First-principles data

[GGA-PBE] HfWN₂ in P-6m2, Zr_Hf, 25% Zr doping: lattice constant a = 2.949 Å, lattice constant c = 5.927 Å, mean distance from the doped site to its 6 nearest neighbours = 2.368 Å, change in volume per atom = 0.362 %
[GGA-PBE] orthorhombic Cu2GeSe3 in Imm2: lattice constant a = 4.052 Å, lattice constant b = 11.88 Å, lattice constant c = 5.599 Å, density = 5.379 g/cm³, mean distance to the nearest neighbour = 2.422 Å, shortest distance between two atoms = 2.416 Å; vs experiment: a = 5.589, c = 5.485 Å (298 K, on the paper's own axes), density 5.57 g/cm³